Simulation summary

When a Ga atom (bonded to 4 O at 1.81 to 1.90 Å) (the lower in coupling of 2 such) in low-density a-InGaZnO4 (ρ = 4.75 g/cm³) (defect-free quenched configuration #6) is calculated with LAK on r2SCAN geometries (remark: such values missed their lab check; a learned potential made the glass), the NQCC C_Q for Ga-71 is -12.9 MHz.

We ran LAK on r2SCAN geometries on a Ga atom (neighbours O at 1.79, 1.83, 1.88 and 1.90 Å; nearest metal Ga at 2.91 Å; 2.97 Å from the defect) at interstitial H (charge +1; as a hydroxyl; nearest metals Ga at 2.4 Å, Ga at 2.6 Å, In at 2.6 Å, Ga at 2.8 Å and Ga at 2.9 Å) in In-Ga-Zn oxide (amorphous, 1:4:1 metal atomic ratio) (remark: such values missed their lab check; a learned potential made the glass; includes a lasting rearrangement of the glass) and found that its NQCC C_Q for Ga-71 is 21.7 MHz and its asymmetry parameter η of the electric field gradient tensor is 0.29.

We ran HSE06 on r2SCAN geometries on a Ga atom (bonded to 5 O at 1.88 to 2.10 Å) in In-Ga-Zn oxide (amorphous, 2:2:1 metal atomic ratio) (defect-free quenched configuration #2) (remark: such values missed their lab check; a learned potential made the glass) and found that its NQCC C_Q for Ga-71 is 14.1 MHz.

We ran r2SCAN on a Ga atom (bonded to 4 O; 3.96 Å from the defect) at an O vacancy holding two H (charge 0; as two H on metals; the missing O was bonded to 2 Ga and 1 Zn; nearest metals Ga at 1.7 Å, Zn at 2.0 Å, Ga at 2.0 Å, Ga at 3.1 Å and In at 3.4 Å) in In-Ga-Zn oxide (amorphous, 1:3:2 metal atomic ratio) (remark: such values missed their lab check; a learned potential made the glass) and found that its NQCC C_Q for Ga-71 is 18.1 MHz and its asymmetry parameter η of the electric field gradient tensor is 0.43.